Calculated properties

Formula; Space group; System; Functional; Remark; Result
hexagonal Ca2Mg3Zn; #194; (10-10) face, thickness t = 15.9 Å; OFR2; doubtful: it includes the strain energy of another functional's geometry; surface energy 0.7 J m-2
TeSe2; -; S substituting for Se in a sheet, 1 in 24; LDA; -; "calculated largest eigenvalue gap in the neighborhood of the Fermi level 1.494 eV; calculated ε(lowest unoccupied) − ε(highest occupied) 1.494 eV"
MgScAu; P-62m; Pt substituting for Au (next to 3 Mg and 6 Sc), 1 in 9; HISS; -; electronic DOS in a window of about ±0.4 eV centered on the Fermi energy 0.633 states/eV per atom
BSe (boron monoselenide); -; neutral vacancy on the boron sublattice (V_B) in a sheet, 36-site supercell; WC; doubtful; electron work function 5.1 eV
tetragonal Ba2Bi; #139; (100) face, thickness t = 10.4 Å; r2SCAN; -; electron work function 2.1 eV
trigonal Hf2TiS2Se4; #164; -; LDA; -; electronic DOS in a window of about ±0.4 eV centered on the Fermi energy 0.276 states/eV per atom
tetragonal Rh8Al7Sb; #139; small pair separation; PET-OMat-S (machine-learned potential); -; pair interaction energy (negative = attractive) -0.253 eV
cubic MgRuCoGe; #216; -; PBEsol; -; K0 182 GPa
tetragonal Ta2Co3Ni3Al4; #139; -; LDA; -; calculated Eg 0.0 eV
hexagonal Cd3SSe2; #186; neutral vacancy on the cadmium sublattice (V_Cd) (next to 4 Se), 48-atom cell, chemical potentials of the pure elements; r2SCAN; doubtful; E_f 3.8 eV
trigonal SrRuTeO6; #149; -; mBJ; -; highest spin moment of any atom 1.550 μ_B
monoclinic Hf2Sn3S9Se; #8; 2D slab, 2 ML; HSEsol; -; VBM depth below vacuum 6.9 eV